Computed values

monoclinic C7H3F2Sb [P2_1/m, monoclinic] was studied in rVV10, where its enthalpy of formation equals -0.2 eV per atom.

GaS [R-3m] (+2% biaxial strain in the (10-10) plane, other dimensions held) was studied in HSE06+D3, where its average distance from each atom to its closest neighbor equals 2.333 angstrom, its smallest first-neighbour distance of gallium equals 2.333 angstrom and its longest Ga bond length in the first coordination shell equals 2.455 angstrom.

Within PBEsol+DMFT, tetragonal VLuNO [P4/mmm, tetragonal] is found to have a maximum dynamically screened moment of a d shell in the paramagnetic state of 2.821 Bohr magnetons and a largest instantaneous d-shell moment m_inst of 2.928 Bohr magnetons.

tetragonal CuAu4 [I4/mmm, tetragonal] was studied in MACE-MPA-0 (machine-learned potential), where its volume equals 17 Å³ per atom.